Calculated properties

| Formula | Symmetry | Theory | Result |
|---|---|---|---|
| ordered WSe$_{0.5}$S$_{1.5}$ | Pm, monoclinic | r²SCAN+rVV10 | effective mass of holes in the a direction 0.69 mₑ; effective mass of holes in the b direction 0.69 mₑ; hole effective mass perpendicular to the ab plane 0.79 mₑ |
| Sr$_2$H$_3$Cl | P$\bar{3}$m1, trigonal | DFT-r2SCAN | effective hole mass parallel to the ab plane 0.27 mₑ; m$_h$* along c 3.8 mₑ |
| C12H16ClN | P21 | r²SCAN+rVV10 | m$_h$* (2° from a) 2.9 mₑ; effective mass of holes in the b direction 4.1 mₑ |
| Te17Se12 | P1 | r²SCAN+rVV10 | hole eff. mass (7° from [1$\bar{1}$$\bar{1}$]) 0.50 mₑ; hole eff. mass (20° from [101]) 2.6 mₑ; hole eff. mass (11° from [110]) 6.5 mₑ |
| Pb$_2$K$_2$Se$_2$S | C2/m, monoclinic | r²SCAN+rVV10 | hole eff. mass (20° from [101]) 0.24 mₑ; effective mass of holes in the b direction 1.6 mₑ; hole eff. mass (18° from [10$\bar{1}$]) 3.4 mₑ |
| Sn$_2$CaSrO$_6$ | Pmn2$_1$, orthorhombic | DFT-r2SCAN | m$_h$* along c 2.4 mₑ; effective mass of holes in the a direction 3.3 mₑ; effective mass of holes in the b direction 3.7 mₑ |
| AlTlSi$_3$O$_8$ | P$\bar{1}$, triclinic | DFT-r2SCAN | m$_h$* (18° from b*) 3.2 mₑ; hole eff. mass (13° from [101]) 7.5 mₑ; hole eff. mass (13° from [10$\bar{1}$]) 18 mₑ |
| PbKPS$_4$ | Pnma, orthorhombic | r²SCAN+rVV10 | effective mass of holes in the b direction 1.7 mₑ; m$_h$* along c 5.0 mₑ; effective mass of holes in the a direction 18 mₑ |
| C$_9$H$_5$ClN$_2$O$_2$ | P$\bar{1}$, triclinic | r²SCAN+rVV10 | hole effective mass m$_h$* at 6° from [010] 9.8 mₑ; effective hole mass along a direction tilted 7° from the normal to the a–b plane 15 mₑ |
| CoMg$_{30}$CaO$_{32}$ | P4/mmm, tetragonal | r²SCAN+U | effective hole mass parallel to the ab plane 40 mₑ; m$_h$* along c 0.73 mₑ |
| Ba$_2$HOAt | C2/m, monoclinic | r²SCAN+rVV10 | effective mass of holes in the b direction 1.9 mₑ; effective mass of holes in the a direction 2.1 mₑ |
| Rb2CaCdSb2 | Ibam, #72 | r²SCAN+rVV10 | effective mass of holes in the a direction 1.1 mₑ; m$_h$* along c 1.3 mₑ; effective mass of holes in the b direction 6.3 mₑ |
| La2Bi7O14 | P1 | DFT-r2SCAN | m$_h$* (17° from b*) 2.4 mₑ; m$_h$* (10° from a) 6.0 mₑ; effective hole mass along a direction tilted 2° from the normal to the a–b plane 40 mₑ |
| LiTiBr4 | P2/m | r²SCAN+U+rVV10 | effective mass of holes in the b direction 1.5 mₑ; hole eff. mass (14° from [10$\bar{1}$]) 44 mₑ |
| Tl2AuF8 | C2/m | DFT-r2SCAN | m$_h$* (2° from a) 17 mₑ; effective mass of holes in the b direction 22 mₑ |
| Tl2Cd2(SO4)3 | P212121 | DFT-r2SCAN | m$_h$* along c 12 mₑ; effective mass of holes in the a direction 13 mₑ; effective mass of holes in the b direction 16 mₑ |